Computed values

crystal; space group; case; theory; result
orthorhombic Se₅V; Cmcm; (0 1 0) face, terminated by 2 Se, with Se beneath; r2SCAN+rVV10; shift of the outer Se atoms toward the vacuum, relative to the slab midplane 0.00 Å
trigonal BaBi₂O₆; P3̄1m; (0001) face, terminated by half a layer of Ba, with 3 O beneath, from the bulk band edges; HSE06; conduction band minimum below the vacuum level 3.23 eV
orthorhombic CaO₅Ti₂; Pbam; (0 1 0) face, terminated by half a layer of Ti₂O₂, with O beneath; r²SCAN; "shift of the outer Ti atoms toward the vacuum, relative to the slab midplane -0.37 Å; shift of the outer O atoms toward the vacuum, relative to the slab midplane -0.67 Å"
monoclinic Bi₂GaO₆Sc; P2₁/c; vacant Bi site (VBi), under the most favorable growth conditions for the defect; r2SCAN with HSE06 band edges; defect formation energy E^f for a mid-gap Fermi level -0.82 eV